First-principles data

According to PBEsol, the (11-20) surface of Ho2ScHfRe6Os2 [P3m1] has a WF of 4.14 eV.
According to r2SCAN, HgBe$_2$Se$_3$ [C222$_1$, No. 20] has an ε$_∞$ (r2SCAN) of 7.04.
At the r²SCAN+rVV10 level, KNa$_5$(C$_2$O$_4$)$_3$ [P$\bar{1}$, No. 2] shows a magnetization M of 0.00 Bohr magnetons per atom.
At the DD-r²SCANH level, B$_3$ON$_2$F [P2$_1$, No. 4] shows a lowest direct band-to-band transition energy minus band gap in DD-r2SCANH of 0.11 eV.
According to r2SCAN, WAlB (tungsten aluminum boride) [I4$_1$/amd, No. 141] has a shear modulus of 158 GPa and a Young's modulus E of 389 GPa.
At the HSE06 level, Cs$_2$HfO$_3$ [P6$_3$/mcm, No. 193] shows a V/N of 18.7 Å3/atom.
At the r²SCAN+rVV10 level, the Hg$_{10}$GeTcSe$_4$S$_8$(1$\bar{1}$0) surface [P1, No. 1] shows a surface energy per unit area of 0.33 J/m^2.
According to HSE06, Mg2W3O8 [P63mc] has a calculated direct band gap of 3.08 eV and a calculated E$_{gap}$ with SO coupling of 2.96 eV.